First-principles data

low quartz SiO$_2$(10$\bar{1}$0) with 7.6 vicinal silanols per square nanometre, etch step (*O)2SiF2 + HCl(g) → (*O)SiClF2 + *OH (HCl breaking the Si-O back bond; once the site has reacted with 1 HF), simulation cell of 1.31 nm² by transition-state theory on rev-vdW-DF2//r²SCAN+rVV10 (remark: r2SCAN+rVV10 missed its lab check on barriers) -> log₁₀ of the barrier-crossing rate (s⁻¹ per free site) from the gas phase at 25 °C and 1 Torr -17.0, log₁₀ of the barrier-crossing rate (s⁻¹ per free site) from the gas phase at 250 °C and 1 Torr -8.9, log₁₀ of the barrier-crossing rate (s⁻¹ per free site) from the gas phase at 600 °C and 1 Torr -4.5, log₁₀[k(25 °C)/s⁻¹] for reaction from the adsorbed complex -13.3, log₁₀[k(250 °C)/s⁻¹] for reaction from the adsorbed complex -2.6, log₁₀[k(600 °C)/s⁻¹] for reaction from the adsorbed complex 3.1
F-terminated Ge(001)-(2×1), reaction H2(g) + F* → H* + HF(g) (exchange with a surface group; the two bonds swap partners) at a surface Ge atom, A = 2.56 nm² per surface cell by transition-state theory on RPBE//r²SCAN+rVV10 (remark: not checked against measurements) -> log10 r (r in s⁻¹ per free site), from the gas phase at 1 Torr and 300 °C -10.3, log10 r (r in s⁻¹ per free site), from the gas phase at 1 Torr and 400 °C -8.2, log10 r (r in s⁻¹ per free site), from the gas phase at 1 Torr and 500 °C -6.6
Si(111) with a monolayer of H (one on each outermost Si atom), etch step (*Si)3Si(OCH3) + HF(g) → (*Si)2SiF(OCH3) + *SiH (HF breaking the Si-Si back bond), simulation cell of 1.15 nm² by transition-state theory on HSE06-D3(BJ)//r²SCAN+rVV10 with a CCSD(T) cluster correction (remark: r2SCAN+rVV10 missed its lab check on barriers) -> log₁₀ of the barrier-crossing rate (s⁻¹ per free site) from the gas phase at 25 °C and 1 Torr -28.1, log₁₀ of the barrier-crossing rate (s⁻¹ per free site) from the gas phase at 250 °C and 1 Torr -14.8, log₁₀ of the barrier-crossing rate (s⁻¹ per free site) from the gas phase at 600 °C and 1 Torr -7.6, log₁₀[k(25 °C)/s⁻¹] for reaction from the adsorbed complex -23.8, log₁₀[k(250 °C)/s⁻¹] for reaction from the adsorbed complex -8.3, log₁₀[k(600 °C)/s⁻¹] for reaction from the adsorbed complex 0.1